[r²SCAN] a-InZnO (In:Zn = 2:1), In atom (with a share of the trapped electrons; neighbours O at 2.15, 2.18 and 2.36 Å; H at 1.99 Å; nearest metal Zn at 2.87 Å; 1.85 Å from the defect) at an O vacancy holding one H (charge -1; as H on metal; the missing O was bonded to 3 In and 1 Zn; nearest metals In at 1.8 Å, In at 2.0 Å, Zn at 2.1 Å, In at 3.2 Å and In at 3.4 Å) (remark: such values missed their lab check, which had only other elements; a learned potential made the glass; it may ionize in a larger cell; metals trap two of the electrons, and in HSE06 such forms are almost never as stable as charge +1; includes a lasting rearrangement of the glass; the sign means little, as η is near 1): indium-115 quadrupolar coupling C_Q = -173 MHz, EFG tensor asymmetry = 0.90
[PBE0-D3(BJ)/SMD//B3LYP-D4 with no outer waters] the aqueous equilibrium [Sr(H2O)9]²⁺ + C6H5O7³⁻ ⇌ [Sr(C6H5O7)(H2O)5]⁻ + 4 H2O, ligand, in any protonation state: citrate (remark: the same calculation in ωB97M-V/SMD missed its lab check; the method's mean absolute error on like measurements is 8.8 log units): log10 of the complex formation constant at 25 °C = 13.4